hydroxylated α-Al2O3(0001), with 15.3 bridging OH per nm², ordered monolayer of the aminosilane C14H16F17NSi (O-H* + R-SiMe2(NMe2) → O-SiMe2R* + HNMe2, R = 1H,1H,2H,2H-perfluorodecyl), 2.56 molecules per nm², 2 per cell; rev-vdW-DF2; N_gauche in the tails 0 per cell; mean number of adsorbate–substrate bonds 1 per molecule; mean Si_ads–O_surf bond length 1.67 angstrom
amorphous SiO2 after drying (1.4 free OH/nm², with strained, exposed Si), band of the Si-O stretch of OH bonded to Si (mixed with the motion of the slab's own bonds; one mode per cell) at the reacting site before the step O-H* + HfCl4 → O-HfCl3* + HCl, 1.5 nm² cell; GGA-PBEsol (remark: one small patch, and a learned potential made the glass); average interatomic distance in the bonds that stretch 1.630 angstrom
fluorosilicate glass (SiOF) with 7% F (modelled as Si36F8O68), one Cl2 molecule, at one cell's lowest site, centred 2.92 Å from the nearest atom of the undisturbed glass, closest contact Cl to O 3.16 Å; r2SCAN on r2SCAN+rVV10 geometries (remark: not checked against measurements; the glass is a bond-switching model); incorporation energy relative to the isolated gas species (negative if bound) -0.13 eV
dissociative electron attachment to gas-phase ScCl2Br yielding ScClBr⁻ + Cl; PBE0-D3(BJ)//ωB97X-D3(BJ) (remark: not checked against measurements); thermodynamic threshold energy at 0 K 3.63 eV
reaction Nb(Cp)* → Nb(cyclo[CCHCHCHCH])* + H* on Si-terminated NbSi2(10-12); RPBE//rev-vdW-DF2 (remark: this method puts whole depositions too far uphill); reaction energy with each species adsorbed separately 0.36 eV
pristine Ru(0001), reaction Hf(NMe2)4 → C8H23HfN4* + H* (by C-H scission; Hf(NMe2)4 = tetrakis(dimethylamido)hafnium) at a full inhibitor layer of 3-hexyne (bound by hexyne → C6H9* + ½ H2; 3.2 per nm²), 1.57 nm² cell, gas at 10 Pa; transition-state theory on rev-vdW-DF2//r2SCAN+rVV10 (remark: not checked against measurements; with estimated vibrations); kB T² d ln k/dT for the reaction from the adsorbed state at 250 °C 1.79 eV; log10 of the forward rate constant from the adsorbed state (s⁻¹) at 250 °C -8.7; log10 of the reaction probability at 250 °C -21.7
amorphous HfO2 with 6.7 OH per nm², ethanol adsorbed, 1.19 nm² cell; r2SCAN+rVV10 (remark: one patch of a glass that a learned potential made); change in surface dipole moment per simulation cell upon adsorption (positive when its positive end faces outward) 0.20 e Å; ΔE_ZPE of adsorption 0.07 eV; harmonic adsorption entropy at 250 °C and 1 bar -176 J/(mol K)
TiSi2 (Cmcm), P on Si's site, the 4c Si site whose nearest neighbor is Si at 2.51 Å; PBEsol + defect scattering theory (remark: not checked against measurements); Tr(Δρ0)/(3c) (c → 0) 3.37 μΩ cm per at.%
gas-phase reaction Al(CH3CH(CH2)CH3)2(hfac) → Al(CH3CH(CH2)CH3)(CH3CHCH2)(hfac) + CH3, hfac: hexafluoroacetylacetonate; r2SCAN-D4//PBE0-D3(BJ) (remark: not checked against measurements); heat of reaction, ΔH, at 298 K 236.7 kJ mol⁻¹
Sr2TiO4 (Ruddlesden-Popper), (001) film clamped to the lattice of SrVO3, space group I4/mmm, the ideal Ruddlesden-Popper cell's axes a ≤ b, single domain at 0 K and fixed strain; GGA-PBEsol (remark: the same calculation in r2SCAN+rVV10 missed its lab check); out-of-plane differential permittivity averaged over fields from −1 to +1 MV/cm 22.2; out-of-plane induced polarization at 1 MV/cm 1.88 μC cm⁻²; stored energy density U (E = 1 MV/cm, out of plane) 0.94 J/cm³
acid hydrolysis of the Si–N bond in the silicon nitride cluster model SiH(OH)2-NHSiH3 by H3O⁺ in aqueous solution, 3 further explicit waters, etchant at 1 mol/L, associative path; ωB97M-V/SMD//B3LYP-D4 (remark: this method missed its lab check; the vibrations don't confirm a saddle; ωB97M-V's Si-N barriers are far below those from measured etch rates); gas-phase ΔEel part of the activation Gibbs energy at 25 °C -90.7 kJ mol⁻¹; ΔΔG‡_solv (continuum model, 25 °C) 54.9 kJ mol⁻¹; vibrational zero-point term in the activation Gibbs energy at T = 25 °C 17.2 kJ mol⁻¹; thermal enthalpy contribution to ΔG‡ at 25 °C -3.9 kJ mol⁻¹; −TΔS contribution to ΔG‡ at 25 °C 60.6 kJ mol⁻¹
Si(111) with a full monolayer of CH3 in on-top sites, B atom (in BF2; bonded to 2 F, and to C of the surface) of reacted BF3 (split into CH3BF2 (with CH3 from the slab, with no bond to the surface) and F (on Si)), coverage 0.87 per nm²; PBEsol ΔSCF on r2SCAN+rVV10 geometries (remark: its lab check passed, but had no case like this; other products may be lower; less sure, as electrons probably drifted into a level that the hole pulls down); B 1s core-level binding energy (CLBE, from the surface's pre-adsorption vacuum level, aligned to one measured peak) 198.32 eV
hexagonal La2O3 (P-3m1), Sb migration by the interstitial mechanism, path: the lowest for long-range travel within one plane, charge -1; HSE06 (remark: not checked against measurements); ΔP_min, lowest principal value of the transition-state elastic dipole tensor less the orientational average of the ground-state one (P > 0 for expansion) 1.3 eV; intermediate principal value of the saddle-point elastic dipole tensor relative to the orientation-averaged ground state (positive = expansive) 2.8 eV; highest principal value of the activation elastic dipole tensor (saddle point minus orientation-averaged ground state, positive for expansion) 12.4 eV
gaseous MoF; ωB97M-V//PBE0-D3(BJ); spin multiplicity of the ground state 6
gaseous GeBr4, name: germanium tetrabromide; binary-encounter-Bethe (BEB) theory on Hartree-Fock orbitals with an ωB97M-V threshold (remark: not checked against measurements); total electron ionization (EI) cross-section maximum 18.1 Å²; peak position of the electron-impact ionization cross section 62 eV
borophosphosilicate glass with three B and two P to 14 Si (modelled as Si28B6P4O75), one He atom, at one cell's lowest site, centred 2.97 Å from the nearest atom of the undisturbed glass, closest contact He to O 2.97 Å, at rest; r2SCAN+rVV10 (remark: the glass is a bond-switching model); QTAIM charge of He -0.01 e; largest atomic displacement u_max (glass atoms only) 0.02 angstrom; energy cost of deforming the glass 0.00 eV